HSE06 on r²SCAN geometries gives an O atom (bonded to 1 In, 2 Ga and 1 Zn; 2.85 Å from the defect) at interstitial H (charge -1; as H on metal; nearest metals Zn at 1.6 Å, Zn at 1.7 Å, Ga at 2.5 Å, Ga at 2.8 Å and In at 3.5 Å) in a-InGaZnO4 (remark: such values missed their lab check; a learned potential made the glass; usually not the lowest form at this charge; includes a lasting rearrangement of the glass) a ¹⁷O quadrupole coupling constant (C_Q) of -3.13 MHz.